## antipolar orthorhombic (Pbca) Hf0.5Zr0.5O2 doped with 3.12 cat.% Sr, charge-compensated by oxygen vacancies on 1.56% of the O sites, polar-phase (111) in-plane lattice, ε_∥ = -1%, this phase in its lowest-energy epitaxial orientation, single quasirandom Zr16Hf15SrO63 supercell
GGA-PBEsol results
remark: not checked against measurements
ΔE vs. polar Pca21 film: -16.8 meV per formula unit

## monoclinic (P21/c) Hf0.5Zr0.5O2 with Sc on 12.5% of the cation sites and compensating vacancies on 3.12% of the O sites, clamped to the polar phase's (111) plane at +2% biaxial strain, in its own lowest orientation, one quasi-random Hf14Zr14Sc4O62 cell
r2SCAN meta-GGA results
remark: not checked against measurements; the polar phase is strongly distorted
ΔE vs. polar Pca21 film: 3.5 meV per formula unit

## polar orthorhombic (Pca21) ZrO2 with Ce on 12.5% of the cation sites, polar-phase (111) in-plane lattice, ε_∥ = +2%, this phase in its lowest-energy epitaxial orientation, single quasirandom Zr28Ce4O64 supercell
r²SCAN+rVV10 results
remark: not checked against measurements
ΔE vs. polar Pca21 film: 0.0 meV per formula unit

## antipolar orthorhombic (Pbca) HfO2 doped with 6.25 cat.% Sc, charge-compensated by oxygen vacancies on 1.56% of the O sites, polar-phase (111) in-plane lattice, ε_∥ = 0%, this phase in its lowest-energy epitaxial orientation, single quasirandom Hf30Sc2O63 supercell
DFT-LDA results
remark: not checked against measurements
ΔE vs. polar Pca21 film: -13.9 meV per formula unit

## tetragonal (P42/nmc) Hf0.5Zr0.5O2 with Ca on 6.25% of the cation sites and compensating vacancies on 3.12% of the O sites, clamped to the polar phase's (111) plane at -2% biaxial strain, in its own lowest orientation, one quasi-random Hf15Zr15Ca2O62 cell
HSE06 on r²SCAN+rVV10 geometries results
remark: the same calculation in r2SCAN+rVV10 missed its lab check; the tetragonal cell is distorted, and is tetragonal only on average
ΔE vs. polar Pca21 film: -44.1 meV per formula unit

## tetragonal (P42/nmc) HfO2 with Al on 6.25% of the cation sites and Nb on 6.25% of the cation sites, clamped to the polar phase's (001) plane at -2% biaxial strain, in its own lowest orientation, one quasi-random Hf28Al2Nb2O64 cell
GGA-PBEsol results
remark: the same calculation in r2SCAN+rVV10 missed its lab check; the tetragonal cell is distorted, and is tetragonal only on average
ΔE vs. polar Pca21 film: 23.7 meV per formula unit

## t-Hf0.5Zr0.5O2 (P42/nmc), polar-phase (101) in-plane lattice, ε_∥ = +1%, this phase in its lowest-energy epitaxial orientation, single quasirandom Hf16Zr16O64 supercell
r2SCAN meta-GGA results
remark: the same calculation in r2SCAN+rVV10 missed its lab check
ΔE vs. polar Pca21 film: 52.0 meV per formula unit

## antipolar orthorhombic (Pbca) ZrO2 with Y on 12.5% of the cation sites and compensating vacancies on 3.12% of the O sites, clamped to the polar phase's (111) plane at 0% biaxial strain, in its own lowest orientation, one quasi-random Zr28Y4O62 cell
DFT-LDA results
remark: not checked against measurements; a more distorted form of the stress-free polar phase is lower
ΔE vs. polar Pca21 film: -21.4 meV per formula unit

## antipolar orthorhombic (Pbca) ZrO2 doped with 12.5 cat.% Al, charge-compensated by oxygen vacancies on 3.12% of the O sites, polar-phase (001) in-plane lattice, ε_∥ = -2%, this phase in its lowest-energy epitaxial orientation, single quasirandom Zr28Al4O62 supercell
GGA-PBEsol results
remark: not checked against measurements; the polar phase is strongly distorted
ΔE vs. polar Pca21 film: 10.5 meV per formula unit

## m-Hf0.5Zr0.5O2 (space group P21/c) with uncompensated oxygen vacancies at 3.12% of oxygen sites, polar-phase (111) in-plane lattice, ε_∥ = +2%, this phase in its lowest-energy epitaxial orientation, single quasirandom Hf16Zr16O62 supercell
r²SCAN+rVV10 results
remark: not checked against measurements
ΔE vs. polar Pca21 film: -11.7 meV per formula unit

## La-substituted polar orthorhombic HfO2 with La on 12.5% of cation sites and 3.12% of the O sites vacant to compensate it, polar-phase (111) in-plane lattice, ε_∥ = 0%, this phase in its lowest-energy epitaxial orientation, single quasirandom Hf28La4O62 supercell
GGA-PBEsol results
remark: not checked against measurements
ΔE vs. polar Pca21 film: -0.1 meV per formula unit

## monoclinic (P21/c) HfO2 with Gd on 6.25% of the cation sites and compensating vacancies on 1.56% of the O sites, clamped to the polar phase's (001) plane at -2% biaxial strain, in its own lowest orientation, one quasi-random Hf30Gd2O63 cell
DFT-LDA results
remark: not checked against measurements
ΔE vs. polar Pca21 film: -16.3 meV per formula unit

## P42/nmc tetragonal ZrO2, Ba on 6.25% of cation sites, compensating O vacancies on 3.12% of O sites, polar-phase (001) in-plane lattice, ε_∥ = -2%, this phase in its lowest-energy epitaxial orientation, single quasirandom Zr30Ba2O62 supercell
r²SCAN+rVV10 results
remark: this method missed its lab check; the tetragonal cell is distorted, and is tetragonal only on average
ΔE vs. polar Pca21 film: -3.4 meV per formula unit

## La-substituted polar orthorhombic HfO2 with La on 6.25% of cation sites and 1.56% of the O sites vacant to compensate it, polar-phase (111) in-plane lattice, ε_∥ = 0%, this phase in its lowest-energy epitaxial orientation, single quasirandom Hf30La2O63 supercell
r²SCAN+rVV10 results
remark: not checked against measurements
ΔE vs. polar Pca21 film: 0.0 meV per formula unit

## polar orthorhombic Hf0.5Zr0.5O2 (space group Pca2_1) with 6.25% of the cations replaced by Al and 6.25% by Ta, polar-phase (001) in-plane lattice, ε_∥ = -2%, this phase in its lowest-energy epitaxial orientation, single quasirandom Hf14Zr14Al2Ta2O64 supercell
r2SCAN meta-GGA results
remark: not checked against measurements
ΔE vs. polar Pca21 film: -10.8 meV per formula unit

## ZrO2 with the monoclinic P21/c structure, Lu acceptors on 6.25% of the cation sublattice, O-site vacancies (1.56%) providing charge compensation, polar-phase (001) in-plane lattice, ε_∥ = -2%, this phase in its lowest-energy epitaxial orientation, single quasirandom Zr30Lu2O63 supercell
GGA-PBEsol results
remark: not checked against measurements
ΔE vs. polar Pca21 film: -34.0 meV per formula unit

## titanium-doped HfO2, orthorhombic, space group Pbcn (No. 60), 12.5% cation-site doping, polar-phase (001) in-plane lattice, ε_∥ = 0%, this phase in its lowest-energy epitaxial orientation, single quasirandom Hf28Ti4O64 supercell
GGA-PBEsol results
remark: not checked against measurements
ΔE vs. polar Pca21 film: 45.6 meV per formula unit

## Ca-substituted polar orthorhombic HfO2 with Ca on 6.25% of cation sites and 3.12% of the O sites vacant to compensate it, polar-phase (111) in-plane lattice, ε_∥ = +2%, this phase in its lowest-energy epitaxial orientation, single quasirandom Hf30Ca2O62 supercell
HSE06 on r²SCAN+rVV10 geometries results
remark: not checked against measurements
ΔE vs. polar Pca21 film: 0.0 meV per formula unit

## antipolar orthorhombic (Pbca) HfO2 doped with 3.12 cat.% Sr, charge-compensated by oxygen vacancies on 1.56% of the O sites, polar-phase (001) in-plane lattice, ε_∥ = +2%, this phase in its lowest-energy epitaxial orientation, single quasirandom Hf31SrO63 supercell
GGA-PBEsol results
remark: not checked against measurements
ΔE vs. polar Pca21 film: -29.2 meV per formula unit

## titanium-doped ZrO2, antipolar orthorhombic phase (Pbca), dopant concentration 12.5% of cation sites, polar-phase (001) in-plane lattice, ε_∥ = -2%, this phase in its lowest-energy epitaxial orientation, single quasirandom Zr28Ti4O64 supercell
r²SCAN+rVV10 results
remark: not checked against measurements
ΔE vs. polar Pca21 film: -25.7 meV per formula unit

## Hf0.5Zr0.5O2 with the monoclinic P21/c structure, Y acceptors on 12.5% of the cation sublattice, O-site vacancies (3.12%) providing charge compensation, polar-phase (001) in-plane lattice, ε_∥ = +2%, this phase in its lowest-energy epitaxial orientation, single quasirandom Hf14Zr14Y4O62 supercell
HSE06 on r²SCAN+rVV10 geometries results
remark: not checked against measurements
ΔE vs. polar Pca21 film: -67.8 meV per formula unit

## antipolar orthorhombic (Pbca) Hf0.5Zr0.5O2 doped with 3.12 cat.% Ba, charge-compensated by oxygen vacancies on 1.56% of the O sites, polar-phase (001) in-plane lattice, ε_∥ = +1%, this phase in its lowest-energy epitaxial orientation, single quasirandom Zr16Hf15BaO63 supercell
r2SCAN meta-GGA results
remark: not checked against measurements
ΔE vs. polar Pca21 film: -17.9 meV per formula unit

## ZrO2 in the antipolar orthorhombic Pbca structure with a non-compensated O vacancy content of 1.56% (per O site), in its most stable orientation for a coherent match to the (111) plane of the polar polymorph under +2% biaxial strain, Zr32O63 supercell
GGA-PBEsol results
remark: not checked against measurements
ΔE vs. polar Pca21 film: -3.2 meV per formula unit

## Hf0.5Zr0.5O2 with the monoclinic P21/c structure, Gd acceptors on 12.5% of the cation sublattice, O-site vacancies (3.12%) providing charge compensation, polar-phase (001) in-plane lattice, ε_∥ = 0%, this phase in its lowest-energy epitaxial orientation, single quasirandom Hf14Zr14Gd4O62 supercell
r2SCAN meta-GGA results
remark: not checked against measurements
ΔE vs. polar Pca21 film: -18.5 meV per formula unit

## ZrO2 with the monoclinic P21/c structure, In acceptors on 6.25% of the cation sublattice, O-site vacancies (1.56%) providing charge compensation, polar-phase (001) in-plane lattice, ε_∥ = +2%, this phase in its lowest-energy epitaxial orientation, single quasirandom Zr30In2O63 supercell
r2SCAN meta-GGA results
remark: not checked against measurements
ΔE vs. polar Pca21 film: -78.9 meV per formula unit

## antipolar orthorhombic (Pbca) HfO2 doped with 6.25 cat.% Y, charge-compensated by oxygen vacancies on 1.56% of the O sites, polar-phase (111) in-plane lattice, ε_∥ = -3%, this phase in its lowest-energy epitaxial orientation, single quasirandom Hf30Y2O63 supercell
r2SCAN meta-GGA results
remark: not checked against measurements
ΔE vs. polar Pca21 film: -13.8 meV per formula unit

## Be-substituted polar orthorhombic Hf0.5Zr0.5O2 with Be on 3.12% of cation sites and 1.56% of the O sites vacant to compensate it, polar-phase (111) in-plane lattice, ε_∥ = 0%, this phase in its lowest-energy epitaxial orientation, single quasirandom Zr16Hf15BeO63 supercell
HSE06 on r²SCAN+rVV10 geometries results
remark: not checked against measurements
ΔE vs. polar Pca21 film: 0.0 meV per formula unit

## tetragonal (P42/nmc) HfO2 with Y on 6.25% of the cation sites and Ta on 6.25% of the cation sites, clamped to the polar phase's (001) plane at -2% biaxial strain, in its own lowest orientation, one quasi-random Hf28Y2Ta2O64 cell
DFT-LDA results
remark: the same calculation in r2SCAN+rVV10 missed its lab check; the tetragonal cell is distorted, and is tetragonal only on average
ΔE vs. polar Pca21 film: 39.1 meV per formula unit

## HfO2 with the monoclinic P21/c structure, Ba acceptors on 6.25% of the cation sublattice, O-site vacancies (3.12%) providing charge compensation, polar-phase (111) in-plane lattice, ε_∥ = -2%, this phase in its lowest-energy epitaxial orientation, single quasirandom Hf30Ba2O62 supercell
r2SCAN meta-GGA results
remark: not checked against measurements; the monoclinic phase is strongly distorted
ΔE vs. polar Pca21 film: -6.0 meV per formula unit

## antipolar orthorhombic (Pbca) Hf0.5Zr0.5O2 with Ce on 12.5% of the cation sites, clamped to the polar phase's (111) plane at +2% biaxial strain, in its own lowest orientation, one quasi-random Hf14Zr14Ce4O64 cell
r2SCAN meta-GGA results
remark: not checked against measurements
ΔE vs. polar Pca21 film: 7.9 meV per formula unit

## ZrO2 with the monoclinic P21/c structure, Gd acceptors on 12.5% of the cation sublattice, O-site vacancies (3.12%) providing charge compensation, polar-phase (001) in-plane lattice, ε_∥ = +2%, this phase in its lowest-energy epitaxial orientation, single quasirandom Zr28Gd4O62 supercell
DFT-LDA results
remark: not checked against measurements; a more distorted form of the stress-free polar phase is lower
ΔE vs. polar Pca21 film: -57.0 meV per formula unit

## Be-substituted polar orthorhombic HfO2 with Be on 3.12% of cation sites and 1.56% of the O sites vacant to compensate it, polar-phase (001) in-plane lattice, ε_∥ = 0%, this phase in its lowest-energy epitaxial orientation, single quasirandom Hf31BeO63 supercell
GGA-PBEsol results
remark: not checked against measurements
ΔE vs. polar Pca21 film: -0.1 meV per formula unit